In4Te2SeS in Cm; PET-OMAD-S (machine-learned potential); formation energy: -0.33 eV per atom
BeO in P42/mnm; PBEsol+D3(BJ); formation energy: -2.84 eV per atom [expt.: BeO (P63mc): formation enthalpy -611 kJ/mol (298 K)]
WTeO6 in Pmma; r²SCAN; formation energy: -1.53 eV per atom
Ga4Sb3Bi in Amm2; PBE+D3(BJ) (remark: doubtful: it includes the strain energy of another functional's geometry); formation energy: -0.05 eV per atom
Ru4PbSi3 in R3; BLYP; formation energy: -0.02 eV per atom
CoAl4 in Ccce; PET-OMat-S (machine-learned potential); formation energy: -0.09 eV per atom [expt.: CoAl4 (phase not stated): formation enthalpy -38.5 kcal/mol (298 K)]
PbZn6S7 in R3m; LDA; formation energy: -0.86 eV per atom
Y3CCl5 in P-62m; r²SCAN; formation energy: -1.43 eV per atom